Computed values

SrCaAg in I4mm, (100) surface, 5.7 Å film / r2SCAN meta-GGA / mean distance to the closest neighbouring atom: 3.187 angstrom / slab thickness d between the centres of the outermost atoms: 3.865 angstrom / smallest interatomic separation: 3.062 angstrom
Rb5AgAs2 in R-3m, (11-20) surface, 8.9 Å film / HSE06 hybrid DFT / mean distance to the closest neighbouring atom: 3.108 angstrom / slab thickness d between the centres of the outermost atoms: 6.885 angstrom / smallest interatomic separation: 2.526 angstrom
ordered In0.6Al0.4P0.6Sb0.4 in R3m, (11-20) slab, 4.2 Å film / r2SCAN meta-GGA / mean distance to the closest neighbouring atom: 2.478 angstrom / slab thickness d between the centres of the outermost atoms: 3.330 angstrom / smallest interatomic separation: 2.285 angstrom
SrCu2Sn in R-3m, (11-20) surface, 8.9 Å film / r2SCAN meta-GGA / mean distance to the closest neighbouring atom: 2.701 angstrom / slab thickness d between the centres of the outermost atoms: 6.927 angstrom / smallest interatomic separation: 2.569 angstrom
dicobalt germanide in P4/nmm, (001) slab, 17.5 Å film / r2SCAN meta-GGA / mean distance to the closest neighbouring atom: 2.402 angstrom / slab thickness d between the centres of the outermost atoms: 15.27 angstrom / smallest interatomic separation: 2.347 angstrom
VSnS4 in Pmn21, sheet, 1 layer / r2SCAN+D3(BJ) / mean distance to the closest neighbouring atom: 2.412 angstrom / out-of-plane distance between the outermost atoms: 2.860 angstrom / unit-cell parameter a: 3.463 angstrom / b: 6.230 angstrom
Hf3RuZn2 in P4/mmm, (110) surface, 6.9 Å film / r2SCAN meta-GGA / mean distance to the closest neighbouring atom: 2.767 angstrom / slab thickness d between the centres of the outermost atoms: 4.770 angstrom / smallest interatomic separation: 2.652 angstrom
AlPd2Ti2Sb in I-42d, (110) slab, 8.5 Å film / r2SCAN meta-GGA / mean distance to the closest neighbouring atom: 2.535 angstrom / slab thickness d between the centres of the outermost atoms: 6.896 angstrom / smallest interatomic separation: 2.490 angstrom
Ti2V2C3N in R-3m, (11-20) surface, 5.9 Å film / r2SCAN meta-GGA / mean distance to the closest neighbouring atom: 1.982 angstrom / slab thickness d between the centres of the outermost atoms: 4.514 angstrom / smallest interatomic separation: 1.910 angstrom
RuNbP in Pnma, (001) slab, 10.7 Å film / r2SCAN meta-GGA / mean distance to the closest neighbouring atom: 2.427 angstrom / slab thickness d between the centres of the outermost atoms: 9.312 angstrom / smallest interatomic separation: 2.301 angstrom
SnCdK2S4 in I-4, (100) slab, 14.5 Å film / HSE06 hybrid DFT / mean distance to the closest neighbouring atom: 2.607 angstrom / slab thickness d between the centres of the outermost atoms: 13.15 angstrom / smallest interatomic separation: 2.311 angstrom
Ni5Pt2Fe3 in P4/mmm, (110) slab, 3.7 Å film / DFT (PBEsol) / mean distance to the closest neighbouring atom: 2.414 angstrom / slab thickness d between the centres of the outermost atoms: 2.033 angstrom / smallest interatomic separation: 2.372 angstrom
Ni4Pt4CoFe in P4mm, (110) slab, 3.8 Å film / r2SCAN meta-GGA / mean distance to the closest neighbouring atom: 2.469 angstrom / slab thickness d between the centres of the outermost atoms: 2.536 angstrom / smallest interatomic separation: 2.367 angstrom
Ta5Nb2 in I4/mmm, (001) surface, 11.5 Å film / r2SCAN meta-GGA / mean distance to the closest neighbouring atom: 2.807 angstrom / slab thickness d between the centres of the outermost atoms: 9.652 angstrom / smallest interatomic separation: 2.762 angstrom
Zn2Pd3Pt2, (100) film, about 13 Å thick (on the ordered crystal's own axes), with Ni for the outermost Pd / DFT (PBEsol) / mean distance to the closest neighbouring atom: 2.575 angstrom / out-of-plane distance between the outermost atoms: 11.65 angstrom / distance from a substituted site to the nearest host atom in the film: 2.469 angstrom
lead(IV) oxide in Pnma, (100) slab, 8.1 Å film / r2SCAN meta-GGA / mean distance to the closest neighbouring atom: 2.183 angstrom / slab thickness d between the centres of the outermost atoms: 6.196 angstrom / smallest interatomic separation: 2.167 angstrom
CuAsO4 in I4_1md, (110) slab, 4.5 Å film / r2SCAN meta-GGA / mean distance to the closest neighbouring atom: 1.776 angstrom / slab thickness d between the centres of the outermost atoms: 4.137 angstrom / smallest interatomic separation: 1.727 angstrom
GdSr2O4 in Pbam, (100) slab, 12.2 Å film / DFT (PBEsol) / mean distance to the closest neighbouring atom: 2.278 angstrom / slab thickness d between the centres of the outermost atoms: 11.36 angstrom / smallest interatomic separation: 2.094 angstrom
BiMnS2Br in C2/m, (100) slab, 18.7 Å film / HSE06 hybrid DFT (remark: not the ground state) / mean distance to the closest neighbouring atom: 2.568 angstrom / slab thickness d between the centres of the outermost atoms: 17.54 angstrom / smallest interatomic separation: 2.468 angstrom
CoRuLaB2 in I-4m2, (100) slab, 9.4 Å film / r2SCAN meta-GGA / mean distance to the closest neighbouring atom: 2.183 angstrom / slab thickness d between the centres of the outermost atoms: 7.808 angstrom / smallest interatomic separation: 1.935 angstrom
Zn5Pt6Zr in Cmmm, (010) slab, 18.0 Å film / r2SCAN meta-GGA / mean distance to the closest neighbouring atom: 2.660 angstrom / slab thickness d between the centres of the outermost atoms: 16.59 angstrom / smallest interatomic separation: 2.612 angstrom
VMoSe2Te2 in Pm, sheet, 2 layers / r2SCAN+rVV10 / mean distance to the closest neighbouring atom: 2.568 angstrom / out-of-plane distance between the outermost atoms: 10.20 angstrom / average interlayer distance d: 6.610 angstrom
ordered Sr0.5Ca0.5O2 in C2/m, (010) slab, 7.1 Å film / HSE06 hybrid DFT / mean distance to the closest neighbouring atom: 1.790 angstrom / slab thickness d between the centres of the outermost atoms: 4.841 angstrom / smallest interatomic separation: 1.464 angstrom
MgCa4 in I4/m, (101) slab, 11.1 Å film / r2SCAN meta-GGA / mean distance to the closest neighbouring atom: 3.470 angstrom / slab thickness d between the centres of the outermost atoms: 10.18 angstrom / smallest interatomic separation: 3.364 angstrom
SnZrS3Se in Pmn2_1, sheet, 2 layers / HSE06+D3 / mean distance to the closest neighbouring atom: 2.567 angstrom / out-of-plane distance between the outermost atoms: 9.293 angstrom / average interlayer distance d: 6.223 angstrom
CuAgLa in C2/m, (100) slab, 8.1 Å film / r2SCAN meta-GGA / mean distance to the closest neighbouring atom: 2.659 angstrom / slab thickness d between the centres of the outermost atoms: 7.060 angstrom / smallest interatomic separation: 2.450 angstrom
TiTa2SiC4 in P3m1, (11-20) slab, 4.9 Å film / r2SCAN meta-GGA / mean distance to the closest neighbouring atom: 1.937 angstrom / slab thickness d between the centres of the outermost atoms: 3.466 angstrom / smallest interatomic separation: 1.813 angstrom
ordered Hf0.5Zr1.5S3 in C2/m, (010) slab, 10.7 Å film / r2SCAN meta-GGA / mean distance to the closest neighbouring atom: 2.514 angstrom / slab thickness d between the centres of the outermost atoms: 9.095 angstrom / smallest interatomic separation: 2.452 angstrom
cesium hexachlororuthenate in Fm-3m, (110) slab, 10.7 Å film / r2SCAN meta-GGA / mean distance to the closest neighbouring atom: 2.613 angstrom / slab thickness d between the centres of the outermost atoms: 10.52 angstrom / smallest interatomic separation: 2.314 angstrom
UPS in P4/nmm, (100) surface, 5.6 Å film / DFT (PBEsol) / mean distance to the closest neighbouring atom: 2.593 angstrom / slab thickness d between the centres of the outermost atoms: 3.776 angstrom / smallest interatomic separation: 2.513 angstrom
SrAu2ZnGa in I-4m2, (100) surface, 6.4 Å film / r2SCAN meta-GGA / mean distance to the closest neighbouring atom: 2.720 angstrom / slab thickness d between the centres of the outermost atoms: 4.354 angstrom / smallest interatomic separation: 2.552 angstrom
FeV3Nb2 in P6_3/mmc, (10-10) slab, 12.9 Å film / r2SCAN meta-GGA / mean distance to the closest neighbouring atom: 2.559 angstrom / slab thickness d between the centres of the outermost atoms: 11.50 angstrom / smallest interatomic separation: 2.353 angstrom